Calculated properties

Formula	Space group	Case	Theory	Result
ScInO3	R3c	-	r2SCAN	lowest optical phonon at the zone centre (negative if imaginary) 145.3 cm⁻¹
mercury(I) oxide	#224	in the Ag₂O lattice	WC	lowest optical phonon at the zone centre (negative if imaginary) -139.4 cm⁻¹
Cd₃SSe₂	#164	-	LDA	lowest optical phonon at the zone centre (negative if imaginary) 48.33 cm⁻¹
w-boron nitride	#186	-	PBE	lowest optical phonon at the zone centre (negative if imaginary) 471.8 cm⁻¹
K₂CdSiSe₄	#82	-	PET-OMAD-S (machine-learned potential)	lowest optical phonon at the zone centre (negative if imaginary) 30.21 cm⁻¹
ordered Cs₀.₅Rb₀.₅Cl₀.₇₅Br₀.₂₅	#99	biaxially strained by +1.6% in the (100) plane	PBE	lowest optical phonon at the zone centre (negative if imaginary) 21.44 cm⁻¹; mean electronic relative permittivity 2.693
ThOs₂B₂	#70	biaxially strained by +1% in the (010) plane	SevenNet-l3i5 (machine-learned potential)	lowest optical phonon at the zone centre (negative if imaginary) 49.38 cm⁻¹
3R-MoSSe	R3m	-	PBE+D3(BJ)	lowest optical phonon at the zone centre (negative if imaginary) 206.2 cm⁻¹